Calculated properties

r²SCAN gives the dilute limit of Pd doping in Mo (Im-3m, No. 229) (remark: it replaces Mo) a dissolution energy from the elemental solute of 0.94 eV, a solution enthalpy at the solid solubility limit of 1.06 eV, a misfit volume ΔV of -0.6 Å³ per solute atom and an E_bind of the solute with its most strongly bound neighboring vacancy of 0.48 eV. r²SCAN gives a dilute Te solute in SrPdSn3 (I4mm) (remark: it replaces Sn; with a chemical potential of -0.09 eV for the replaced atom) a dissolution energy from the elemental solute of -0.38 eV. r²SCAN gives the dilute limit of Rh doping in khatyrkite (CuAl2) (remark: it replaces Cu; with a chemical potential of -0.48 eV for the replaced atom) a dissolution energy from the elemental solute of -2.07 eV. r²SCAN predicts that the dilute limit of Ni doping in tetragonal YSi2 (remark: it replaces Si; with a chemical potential of 0.0 eV for the replaced atom) has a dissolution energy from the elemental solute of -2.32 eV. r²SCAN predicts that the dilute limit of Mn doping in B2 RuAl (Pm-3m, No. 221) (remark: it replaces Al; with a chemical potential of -1.42 eV for the replaced atom) has a dissolution energy from the elemental solute of -0.46 eV. r²SCAN gives a dilute Ti_Mo center in Mo2C (P-31m, No. 162) (remark: with a chemical potential of -0.02 eV for the replaced atom) a dissolution energy from the elemental solute of -1.60 eV. r²SCAN predicts that the dilute limit of Mn doping in SrPd2Sb2 (P4/nmm, No. 129) (remark: it replaces Pd; with a chemical potential of -0.84 eV for the replaced atom) has a dissolution energy from the elemental solute of -0.32 eV. r²SCAN predicts that a dilute Zr_Sc center in Sc3S4 (C2/m, No. 12) (remark: with a chemical potential of -2.62 eV for the replaced atom) has a dissolution energy from the elemental solute of -1.63 eV. r²SCAN gives the dilute limit of Mn doping in FeIr3 (Pm-3m, No. 221) (remark: it replaces Fe; with a chemical potential of -0.37 eV for the replaced atom) a dissolution energy from the elemental solute of -1.00 eV. r²SCAN predicts that the dilute limit of P doping in YNi2Si (Pnma, No. 62) (remark: it replaces Si; with a chemical potential of -1.57 eV for the replaced atom) has a dissolution energy from the elemental solute of -2.12 eV. r²SCAN predicts that the dilute limit of Mn doping in CsCl-type NiAl (remark: it replaces Al; with a chemical potential of -1.14 eV for the replaced atom) has a dissolution energy from the elemental solute of -0.32 eV. r2SCAN+rVV10 predicts that the dilute limit of Ta doping in delta-Sb2Te (remark: it replaces Sb; with a chemical potential of 0.0 eV for the replaced atom) has a dissolution energy from the elemental solute of 0.47 eV.